{"compound": "amorphous InGaZnO4", "system": "O atom (bonded to 1 In, 1 Ga and 1 Zn; 3.91 Å from the defect) at interstitial H (charge -1; as a hydroxyl; nearest metals Zn at 2.2 Å, Ga at 2.4 Å, Ga at 2.6 Å, In at 2.7 Å and Ga at 3.1 Å)", "method": "DFT-r2SCAN", "remark": "such values missed their lab check; a learned potential made the glass; the structure isn't a minimum in HSE06; metals trap two of the electrons, and in HSE06 such forms are almost never as stable as charge +1; includes a lasting rearrangement of the glass", "NQCC C_Q for ¹⁷O [MHz]": 4.26, "electric field gradient asymmetry parameter": 0.81}